Q: What does r²SCAN give for Cl substituting for Ni at the coincidence interface of Pnma NiSi(010) with Ta-terminated WC-type TaN(0001) (one solute atom per 1.42 nm², matched at 5:19 surface cells, rotated by 7.4°, TaN strained by 3.5% and -3%) (remark: not checked against measurements; an idealized interface, with no sites tried inside the TaN; the host has moments that may be an artifact; the conductor would break within itself first)?
A: The EFS^seg, bulk NiSi substitutional site to NiSi fracture surface (negative if bound) is -7.13 eV.

Task: estimate the optB88-vdW on rev-vdW-DF2 geometries result for an ordered monolayer of the carboxylic acid C13H26O2 (R-COOH → RCOO* + ½ H2, R = dodecyl) on pristine (111) facet of Cu (remark: not checked against measurements; a small difference, which magnifies errors).
Answer: differential reaction energy per molecule from 3.64 to 4.55 molecules/nm² (negative = favorable) -2.4 eV and differential reaction energy per molecule from 4.55 to 5.21 molecules/nm² (negative = favorable) -2.0 eV

Task: estimate the PBEsol on r²SCAN+rVV10 geometries result for perovskite BaSnO3 ((110) film at 0% biaxial strain, space group Pm-3m, pseudocubic axes a ≤ b) (remark: not checked against measurements).
Answer: average Born effective charge of O along the a axis -2.41 e, average Z*bb(O) -2.40 e and average Born effective charge of O along the c axis -2.41 e

Task: estimate the r²SCAN result for an O atom (bonded to 2 Ga and 1 Zn; 3.09 Å from the defect) at an O vacancy holding one H (charge +1; as H on metal; the missing O was bonded to 2 In, 1 Ga and 1 Zn; nearest metals Ga at 1.8 Å, Zn at 2.2 Å, In at 2.6 Å, In at 2.8 Å and Ga at 3.3 Å) in melt-quenched amorphous InGaZnO4 (quench rate 270 K/ps) (remark: not checked against measurements; a learned potential made the glass; without the cell's charged background, about 0.2 eV higher per unit of positive charge; with the core hole its sign may differ).
Answer: O 1s binding energy shift without final-state effects, relative to the O average in the defect-free film 0.08 eV and initial-state chemical shift of the O 1s XPS binding energy from the same atom's defect-free value -0.07 eV

Q: What does ωB97M-V//ωB97X-D3(BJ) give for the gas-phase dissociative ionization e⁻ + Cr(CO)5 → Cr(CO)4 + CO⁺ + 2 e⁻?
A: The thermochemical threshold at 0 K is 15.75 eV.

Q: What does RPBE on r²SCAN geometries give for Au migration by the vacancy mechanism in NiSi (Pnma) (on Si's site, paired with a vacancy of Si, axes b < a < c) (remark: not checked against measurements; activation energies built on it missed their lab check)?
A: The Em along [010] is 1.23 eV, the upper-bound activation energy for migration in three dimensions is 1.39 eV and the E_saddle,max (solute hops) − E_min (solute–vacancy pair) is 0.23 eV.

Q: What does HSE06 on r²SCAN geometries give for an In atom (bonded to 4 O at 2.05 to 2.20 Å) in amorphous 2:2:1 indium-gallium-zinc oxide (defect-free, quenched sample 7) (remark: such values missed their lab check, which had only other elements; a learned potential made the glass)?
A: The C_Q(¹¹⁵In) is 317 MHz.

Task: estimate the optB88-vdW//r²SCAN+rVV10 result for the reaction Ru(EtCp)2 → C14H17Ru* + H* (by C-H scission; Ru(EtCp)2 = bis(ethylcyclopentadienyl)ruthenium) at a full inhibitor layer of bis(dimethylamino)dimethylsilane (bound by SiMe2(NMe2)2 → SiC6H17N2* + ½ H2; 0.7 per nm²) on clean (0001) surface of cobalt (1.47 nm² cell) (remark: not checked against measurements; no path to this product was searched; the inhibitors move aside, over an unknown barrier).
Answer: E(adsorbed products) − E(separated reactants) -1.96 eV

Q: What does PBE0-D3(BJ)//ωB97X-D3(BJ) give for the gas-phase dissociation SnMe2Et → SnMeEt + CH3 (remark: not checked against measurements)?
A: The D_0 is 1.70 eV.

Task: estimate the PBE0-D3(BJ) result for gaseous BMe3(NCMe) (NCMe: acetonitrile).
Answer: permanent electric dipole moment 7.14 D, E_HOMO -7.15 eV, theoretical frontier orbital energy gap 6.42 eV, zero-point vibrational correction 426.4 kJ mol⁻¹, standard molar entropy at 298 K 395 J/(mol K) and harmonic frequency of the mode with the highest IR intensity 3085 cm⁻¹

Q: What does r²SCAN give for substitutional S on the Ni sublattice at the Σ5 (310)/[001] STGB in fluorite NiSi2 (substituting on the most compressed Ni site, one solute atom per 0.92 nm²) (remark: not checked against measurements)?
A: The energy change on moving the solute from a substitutional site in bulk NiSi2 to the segregation site is -0.75 eV.

Task: estimate the r²SCAN result for the single Shockley stacking fault (4,2) on (0001) in SiC (P63mc) (6H polytype, Zhdanov numbers counted towards the Si face, with 10×10²⁰ free electrons per cm³) (remark: not checked against measurements).
Answer: fault energy per unit area -24.2 mJ/m²

Q: What does r²SCAN+rVV10//rev-vdW-DF2 give for MoOI3(ads) → MoOI2(ads) + I(ads) on Si-terminated tetragonal MoSi2(112) (remark: the same calculation in rev-vdW-DF2 missed its lab check; the saddle has no imaginary mode on a rigid slab; the barrier may be too low, as DFT didn't follow the whole path)?
A: The activation barrier relative to the adsorbed reactant is 0.44 eV.

Task: estimate the PBE0-D3(BJ) result for gaseous Cr(CO)5(PEt3).
Answer: permanent electric dipole moment 5.97 D, E_HOMO -6.46 eV, theoretical frontier orbital energy gap 5.63 eV, zero-point vibrational correction 645.0 kJ mol⁻¹, standard molar entropy at 298 K 642 J/(mol K) and harmonic frequency of the mode with the highest IR intensity 2047 cm⁻¹

Task: estimate the HSE06 result for interstitial H near the interface of monoclinic HfO2(001) on amorphous SiO2 (0.5 Å into the amorphous SiO2 from interface 2, bonded to 1 O at charge +1, bonded to 2 Hf at charge -1) (remark: one site in one model).
Answer: net spin moment of the cell at charge +1 0.00 μB, shortest bond length of the H atom, to O, charge state +1 0.966 Å and IAO partial charge on H (charge state +1) 0.41 e

Q: What does PBEsol on rescaled r²SCAN geometries give for a freestanding 1.04 nm thick membrane with (100) surface orientation, made of RhAl (Pm-3m, no. 221) (7 atomic layers, both faces Al-terminated) (remark: this method missed its lab check on elements' work functions; the relaxation wasn't fully converged)?
A: The work function Φ is 4.06 eV.

Task: estimate the r²SCAN+rVV10 result for an N atom (bonded to H, N and C) of intact adsorbed benzotriazole on clean Si(100)-p(2×2) surface with asymmetric dimers (coverage 0.85 per nm²).
Answer: d(N–H) 1.01 Å, bonded N–N distance 1.34 Å, d(N–C) 1.35 Å and height above the topmost non-hydrogen atom of the adsorbate-free surface 3.0 Å

Q: What does RPBE give for Sn at a substitutional site in hexagonal close-packed Ti (remark: the same calculation in PBEsol missed its lab check)?
A: The P_min, lowest principal value of the elastic dipole tensor Pij (P > 0 for expansion) is 1.7 eV, the middle principal value of the elastic dipole tensor Pij (positive = expands the crystal) is 1.7 eV and the largest principal value of the elastic dipole tensor (positive for lattice expansion) is 4.0 eV.

Q: What does PBE0-D3(BJ)//ωB97X-D3(BJ) give for the gas-phase ion-pair formation e⁻ + FeH2(CO) → FeH2⁻ + CO⁺ + e⁻ (remark: not checked against measurements; a ground state's spin is unsure)?
A: The thermochemical threshold at 0 K is 13.54 eV.

Q: What does r²SCAN+rVV10 give for a Cl atom (in CHCl2HfO2; bonded to Hf; one of 2 alike) of the adsorbed product of the step O-HfCl3* + HCOOH → O-HfCl2(O2CH)* + HCl (earlier: HfCl4 binds at O-H and loses Cl as HCl) on OH-terminated α-cristobalite SiO2(101) bearing 4.9 single Si–OH groups per square nanometer (coverage 0.61 per nm²) (remark: the product may have lower forms)?
A: The d(Cl–Hf) is 2.33 Å and the height above the topmost non-hydrogen atom of the adsorbate-free surface is 2.8 Å.

Task: estimate the optB88-vdW//rev-vdW-DF2 result for PO adsorbed on Pt(111) (remark: the same calculation in rev-vdW-DF2 missed its lab check).
Answer: formation energy (gas-phase references: H2O, PH3, H2) -2.28 eV

Q: What does r²SCAN ΔSCF give for a metal with a share of the trapped electrons at an O vacancy (charge 0) in amorphous 1:3:2 indium-gallium-zinc oxide (remark: not checked against measurements; a learned potential made the glass)?
A: The Ga 2p BE shift vs. the defect-free film's Ga mean (average of 23 Ga sites) is -0.35 eV, the minimum Ga 2p core-level shift (CLS) across 23 Ga sites, referenced to the mean Ga binding energy in the defect-free film is -0.77 eV, the Ga 2p binding energy minus its mean over Ga atoms in the defect-free film, highest of 23 sites where the atom in question is Ga is 0.25 eV, the 1-sigma scatter of the Ga 2p core-electron binding energy shift (ΔCEBE) across 23 sites where the atom concerned is gallium is 0.23 eV, the In 3d BE shift vs. the defect-free film's In mean (average of 7 In sites) is -0.28 eV and the minimum In 3d core-level shift (CLS) across 7 In sites, referenced to the mean In binding energy in the defect-free film is -0.61 eV.

Task: estimate the ωB97X-D3(BJ) result for gaseous MnMe (name: methylmanganese) (remark: a ground state's spin is unsure).
Answer: zero-point vibrational energy 0.914 eV, minimum harmonic frequency ω_min 435 cm⁻¹ and highest harmonic frequency ω_max 3098 cm⁻¹

Task: estimate the B2GP-PLYP-D3(BJ)//ωB97X-D3(BJ) result for the gas-phase dissociative ionization e⁻ + SiF2(OtBu) → SiF2⁺ + OtBu + 2 e⁻ (remark: not checked against measurements).
Answer: thermochemical threshold at 0 K 13.68 eV